DFT results

SevenNet-l3i5 (machine-learned potential) gives CaPbC4N4S4 (C2, No. 5) (remark: without LO-TO splitting) an ω_max(Γ) of 2052 cm-1. LDA (VWN) predicts that Mg3SnSe4 (Cmmm) has a calculated minimum direct energy gap of 1.461 eV. DFT (PBEsol) gives AgYAl (P6_3/mmc, No. 194) a lowest zone-centre optic mode frequency (negative when imaginary) of 61.46 cm-1. r2SCAN meta-GGA gives ordered Sc0.2In0.8N (I-4m2, No. 119) a calculated minimum direct energy gap of 0.643 eV. r2SCAN meta-GGA gives LaScSb (P4/nmm, No. 129) a lattice parameter a of 4.499 Å, a lattice parameter c of 8.511 Å, a mass per unit volume of 5.892 g/cm^3, an avg. NN distance rNN of 3.147 Å and a La–neighbour distance averaged over the 5 closest atoms of 3.334 Å. TM gives rocksaline MgMoN2 (uniaxial [0001] strain of +2%, laterally clamped) a calculated bandgap energy of 0.92 eV. HSE06+D3(BJ) predicts that ordered TiW0.5Mo0.5SSe3 (Pmm2, No. 25) (-2% (010) biaxial strain) has a N(E) within ~0.4 eV of EF of 0.295 states/eV per atom, a strain energy Es of 11.34 meV/atom and a mean in-plane stress (negative in compression) of -4.893 GPa. PET-MAD-S 1.6 (machine-learned potential) gives BaHgAsH (P4/nmm, No. 129) (-0.5% (001) biaxial strain) an atomic volume of 23.2 A^3/atom.